We ran harmonic transition-state theory on rev-vdW-DF2 on the reaction Mo((CH3)3CN)2(N(CH3)2)2* → Mo(CH3C(CH2)(CH3)N)((CH3)3CN)(N(CH3)2)2* + H* on Mo(111) (remark: this method missed its lab check on barriers) and found that its log10 of the rate constant of the forward reaction in s⁻¹ at 200 °C is 8.7, its log10 of the rate constant of the forward reaction in s⁻¹ at 300 °C is 9.5, its log10 of the rate constant of the forward reaction in s⁻¹ at 400 °C is 10.0, its lg(k_rev/s⁻¹) at 300 °C, site-normalised, unit coverages is 5.6 and its log10 of the probability of reaction per surface impingement from the gas at 300 °C is 0.0.

When CHCHCHCHC* dissociation to CCHCHCHC* + H* at the (0001) surface of ruthenium is calculated with harmonic transition-state theory on optB88-vdW//rev-vdW-DF2 (remark: the same calculation in rev-vdW-DF2 missed its lab check on barriers), the log10 of the rate constant of the forward reaction in s⁻¹ at 200 °C is 12.2, the log10 of the rate constant of the forward reaction in s⁻¹ at 300 °C is 12.4, the log10 of the rate constant of the forward reaction in s⁻¹ at 400 °C is 12.5 and the lg(k_rev/s⁻¹) at 300 °C, site-normalised, unit coverages is 8.1.

We ran harmonic transition-state theory on r2SCAN+rVV10//rev-vdW-DF2 on the reaction cyclo[CH(O)CHCHCHCH]* + O* → cyclo[CCH(O)CHCHCH]* + OH* on Rh(211) (remark: the same calculation in rev-vdW-DF2 missed its lab check on barriers; the slab's lower magnetic state isn't used) and found that its log10(kf/s⁻¹) at 200 °C, per site at unit coverages is -0.1, its log10(kf/s⁻¹) at 300 °C, per site at unit coverages is 2.1, its log10(kf/s⁻¹) at 400 °C, per site at unit coverages is 3.8 and its lg(k_rev/s⁻¹) at 300 °C, site-normalised, unit coverages is -0.5.